Calculated properties

Within PBEsol, ordered Si$_{0.5}$Ge$_{0.5}$ (#194) (remark: doubtful) is found to have a density of states N(E) averaged over approximately E$_F$ ± 0.2 eV of 0.351 states/eV per atom.

Within PBE, the Ag-Zn compound AgZn (#123) is found to have a density of states N(E) averaged over approximately E$_F$ ± 0.2 eV of 0.253 states/eV per atom and an average Fermi velocity of 14.12 10⁵ m/s.